| Crystal | Space group | System | Method | Remark | Result |
|---|---|---|---|---|---|
| low-density non-crystalline InGaZnO4 (mass density 5.24 g/cm³) | - | O atom (bonded to 1 In, 1 Ga and 1 Zn; 2.32 Å from the defect) at an O vacancy with one H 2.1 Å away (charge -1; as H on metal; the missing O was bonded to 2 Ga and 1 Zn; the metals nearest to the vacant site are Ga at 1.4 Å, Ga at 1.4 Å, Zn at 1.9 Å, Ga at 3.8 Å and In at 3.8 Å) | DFT (r2SCAN) | not checked against measurements; a learned potential made the glass; metals trap two of the electrons, and in HSE06 such forms are almost never as stable as charge +1; without the cell's charged background, about 0.2 eV higher per unit of positive charge; with the core hole its sign may differ | initial-state oxygen 1s core-electron binding energy minus its mean value in the film without defects 0.53 eV; O 1s BE shift (initial state only, same atom, defective minus pristine) -0.10 eV |
| AbC AbC-stacked PtSSe/HfS2 heterobilayer with PtSSe on top, ordered Se-Pt-S from the bottom | - | sites labeled bottom to top, uppercase for anions and lowercase for cations, strained to the same lattice parameter | rev-vdW-DF2 | not checked against measurements | VBM energy with the top-side vacuum level set to zero -6.559 eV; CBM energy referenced to the top-surface vacuum level -6.068 eV |
| Ag | Fm-3m | dissolved Ni | RPBE on r²SCAN geometries | the same calculation in r2SCAN missed its lab check on differences between solutes | equilibrium vacancy-mechanism diffusion activation energy Q, measured from its lowest-energy site 1.55 eV |
| Ti2CN | I4_1/amd | indium diffusion via vacancies, ordered alloy, substitutional on the Ti site, paired with a Ti vacancy | PBEsol on r²SCAN geometries | the same calculation in r2SCAN missed its lab check | diffusion activation energy at constant vacancy concentration 4.22 eV |